Task: estimate the optB88-vdW//rev-vdW-DF2 result for Rh(acac)3* ⟶ Rh(CH3C(O)CHC(CH2)O)(acac)2* + H* over Rh(111) at a precoverage of 3.2 C2H5 nm⁻² (1.57 nm² cell, acac: acetylacetonate) (remark: the same calculation in rev-vdW-DF2 missed its lab check on clean surfaces' barriers; any barrier to entering the layer is left out).
Answer: E_TS − E(gas-phase reactant) -1.23 eV

Q: What does RPBE//rev-vdW-DF2 give for the reaction MoH2Cp2* → MoHCp2* + H* on Mo(110) precovered with 10.3 CO per nm² (1.75 nm² cell) (remark: any barrier to entering the layer is left out)?
A: The E_TS − E(gas-phase reactant) is 2.94 eV.

Q: What does r2SCAN+rVV10//rev-vdW-DF2 give for the reaction Ru(CH2CHCHCH2)(PhEt)* → Ru(cyclo[C(CHCH3)CHCHCHCHCH])(CH2CHCHCH2)* + H* on Ru(0001) precovered with 7.5 O per nm² (1.59 nm² cell, PhEt: ethylbenzene) (remark: the same calculation in rev-vdW-DF2 missed its lab check on clean surfaces' barriers)?
A: The E_TS − E(gas-phase reactant) is -2.51 eV and the ΔE_a,app (covered − clean), with gas-phase reference states is 0.93 eV.